Crystal & Space group & Functional & Result \\
\hline
Y2TaNbO8 & P2 & PBE & mean separation ⟨d⟩ between yttrium and its 8 closest neighbors 2.386 angstrom \\
M'-type YTaO4 & - & LDA & mean separation ⟨d⟩ between yttrium and its 8 closest neighbors 2.329 angstrom \\
monoclinic LaYTa2O8 & P2 & LDA & mean separation ⟨d⟩ between yttrium and its 8 closest neighbors 2.362 angstrom; mean separation ⟨d⟩ between lanthanum and its 8 closest neighbors 2.438 angstrom \\
YScTa2O8 & P2 & PBEsol & mean separation ⟨d⟩ between yttrium and its 8 closest neighbors 2.425 angstrom; mean separation ⟨d⟩ between scandium and its 8 closest neighbors 2.368 angstrom \\